DFT results

Ba2OSe (Pnma) by r2SCAN+rVV10 shifted to the HSE06 gap → index of refraction along a at a wavelength of 589 nm 2.11, b-axis refractive index at 589 nm 2.14, refractive index at 589 nm for light polarized along c 2.18
Zn2SnSe4 (I-42m) by r2SCAN with spin–orbit coupling → valence-band spin-orbit splitting Δ$_{SO}$ 0.37 eV, spin-orbit-induced spin splitting in the valence band 0.00 meV, VB spin-splitting coefficient α 0.14 eV Å, conduction band spin-splitting energy 0.00 meV, spin-splitting parameter α of the conduction band 0.12 eV Å
MnWHf (Imma) by r²SCAN → zz component of the Hf electric-field-gradient tensor in its principal axis system -4.87 ×10²¹ V/m², hafnium electric field gradient (EFG) asymmetry parameter 0.98, Hf quadrupolar coupling magnitude 397 MHz, Hf NQR frequency ν$_{NQR}$ (highest line) 76.3 MHz, zz component of the W electric-field-gradient tensor in its principal axis system 8.24 ×10²¹ V/m², tungsten electric field gradient (EFG) asymmetry parameter 0.26
Ga$_{7}$PdSr$_{2}$ (P$\bar{4}$m2) by r²SCAN → unscreened plasma frequency 4.88 eV, root mean square (RMS) electron velocity on the Fermi surface 7.94 ×10⁵ m/s, product of electrical resistivity ρ and carrier mean free path λ 17.3 ×10⁻¹⁶ Ω m², minimum unscreened plasma frequency 3.41 eV, maximum plasma frequency 5.46 eV, best-axis ρλ 14.0 ×10⁻¹⁶ Ω m²
InPO$_{4}$ (indium phosphate) (Pnma) by HSE → theoretical bandgap 4.87 eV [experiment: InPO4 (Cmcm): band gap 3.8 eV]
SnPd$_{2}$Li$_{3}$ (Fddd) by r²SCAN → CIELAB lightness L* 81, CIELAB a* (+ red, − green) 1, CIE b* 13, C* (CIELAB color) 13
Ga$_{2}$Ag$_{3}$Mg$_{2}$ (C2/m) by r²SCAN → interband ε$_{2}$ at 0.5 eV 55, interband ε$_{2}$ at 0.75 eV 38, interband ε$_{2}$ at 1 eV 25, interband ε$_{2}$ at 1.25 eV 24, interband ε$_{2}$ at 1.5 eV 24, interband ε$_{2}$ at 2 eV 23
Li2AgBr3 (Imm2) by r2SCAN with spin–orbit coupling → spin-orbit-induced spin splitting in the valence band 0.00 meV, conduction band spin-splitting energy 0.00 meV
BiPt$_{4}$Sr$_{2}$As$_{3}$ (P$\bar{4}$m2) by r²SCAN → NN Pt–As separation 2.43 Å, NN Pt–Bi separation 2.73 Å, NN Sr–Pt separation 3.34 Å
RbHg2F8 (C2/m) by r2SCAN+rVV10 → mercury 5d density of states at the Fermi energy per eV per mercury atom 1.35, fluorine 2p density of states at the Fermi energy per eV per fluorine atom 0.70
AuBaO$_{2}$ (C2/m) by HSE → theoretical bandgap 2.74 eV
Rh$_{6}$Mg$_{5}$Si (Cmmm) by r²SCAN → unscreened Drude plasma frequency ħω_p 5.60 eV, minimum principal-axis bare plasma energy ħω_p,min 5.40 eV, lowest plasmon frequency 17.57 eV, localised surface plasmon Q factor (−ε$_{1}$/ε$_{2}$) for 633 nm light 0.23, total solar absorptance of an opaque surface 37 %, luminous transmittance of a 10 nm thick film 31 %
RbSbSeO$_{6}$ (P312) by r²SCAN → Rb 4p orbital occupancy per atom 6.0, occupied Rb 4p band center relative to the valence band maximum -7.63 eV, Sb 5s orbital occupancy per atom 0.8, occupied Sb 5s band center relative to the valence band maximum -7.74 eV, Sb 5p orbital occupancy per atom 1.1, occupied Sb 5p band center relative to the valence band maximum -4.22 eV
RbCo2CrCl8 (R-3) by HSE → theoretical bandgap 2.97 eV
Y$_{8}$Ge$_{3}$PTe$_{4}$ (R$\bar{3}$m) by r2SCAN+rVV10 → DOS at E$_{F}$ 0.17 per eV per atom
ZrTl$_{2}$Br$_{4}$Cl$_{2}$ (C2/m) by r2SCAN+rVV10 → m$_{h}$* (∥ c) 0.80 mₑ, hole effective mass along [010] 1.1 mₑ, hole effective mass along a* 3.1 mₑ